DFT results

At the r2SCAN+rVV10 level, a MnAl(001) [P4/mmm]/SrBi2Ta2O9(100) [Cmc2_1] junction (remark: this method failed a lab check: work of separation) shows a work of interfacial separation of 2.99 J m-2.
According to r2SCAN+rVV10 with HSE06 band edges, Ta(110)/YF3(111) has an n-SBH of 3.48 eV.
At the r2SCAN+rVV10 level, Fm-3m CaTe(100) on I-42d CuAlS2(110) shows a work of interfacial separation of 0.457 J m-2, a shortest nearest-neighbor distance across the interface of 2.70 Å and an interfacial dipole shift of -1.13 eV.
At the r2SCAN+rVV10 with HSE06 band edges level, the YInO3(10-10) [P6_3cm]/ZnTe(100) [F-43m] heterointerface shows a VBO (YInO3 relative to ZnTe) of -2.58 eV and a CBO (YInO3 relative to ZnTe) of -1.04 eV.
According to r²SCAN, Mg2Sn2Sb3N in C2 has a net magnetic moment μ of 0.00 μB/atom.
According to r2SCAN+rVV10, an Al(100) [Fm-3m]/NaMgAs(101) [P4/nmm] junction, coincidence cell 3 has a shortest nearest-neighbor distance across the interface of 2.67 Å and an interfacial dipole shift of 1.50 eV.
At the r2SCAN+rVV10 level, Au(001) on HfO2(110) (polar orthorhombic hafnia structure) shows an equilibrium interfacial distance d0 of 2.30 Å.
At the r2SCAN+rVV10 level, a TiRu(100) [Pm-3m]/TbAs(100) [Fm-3m] junction shows a work of interfacial separation of 2.69 J m-2, a shortest nearest-neighbor distance across the interface of 2.48 Å and a junction contact potential of -0.0913 eV.
At the r2SCAN+rVV10 with HSE06 band edges level, the HfGeTe4(010) [Cmc2_1]/CaF2(110) [Fm-3m] heterointerface shows a VBO (HfGeTe4 relative to CaF2) of 4.54 eV and a CBO (HfGeTe4 relative to CaF2) of -4.31 eV.
According to r2SCAN+rVV10 with HSE06 band edges, the CdCl2(0001) [R-3m]/CaSb2O6(10-11) [P-31m] heterointerface has a VBO (CdCl2 relative to CaSb2O6) of 0.248 eV and a CBO (CdCl2 relative to CaSb2O6) of 0.305 eV.
According to r2SCAN+rVV10 with HSE06 band edges, the Bi2O2S(021) [Pnnm]/Ba2PCl(0001) [R-3m] heterointerface has a VBO (Bi2O2S relative to Ba2PCl) of -1.47 eV and a CBO (Bi2O2S relative to Ba2PCl) of -1.94 eV.
According to r²SCAN, AlSc2Si2(210) surface in P4/mbm, tetragonal has a γ_surf of 1.43 J m-2.
According to r2SCAN+rVV10, C2/c Nb2O5(100) on Pnna BiTaO4(010) has a work of interfacial separation of 1.04 J m-2, a shortest nearest-neighbor distance across the interface of 2.15 Å and an interfacial dipole shift of 2.13 eV.
At the r2SCAN+rVV10 level, a Mo(100) [Im-3m]/ZrN(100) [Fm-3m] junction shows a work of interfacial separation of 5.62 J m-2, a shortest nearest-neighbor distance across the interface of 2.15 Å and a junction contact potential of 1.71 eV.
According to r²SCAN, In3Zr/a-HfO2 (remark: a learned potential made the glass) has a vacuum work function of the separated metal slab of 3.87 eV and an unrelaxed Wad of 1.07 J m-2.
At the r2SCAN+rVV10 level, a Ta(110) [Im-3m]/CuI(110) [F-43m] junction shows a shortest nearest-neighbor distance across the interface of 2.57 Å and an interfacial dipole shift of 0.824 eV.